* B2 Mg1 S6 Sr2 (space group C2/m), neutral V_Sr, 33-atom cell, from the pure elements: PBE (remark: doubtful: it includes the strain energy of another functional's geometry) formation energy E_f 5.74 eV
* ordered W0.75Mo0.25S2 (space group P-6m2), neutral V_S (site 1 of 4), 48-atom cell, from the pure elements: PET-OMat-S+D3(BJ) (machine-learned potential) formation energy E_f 3.55 eV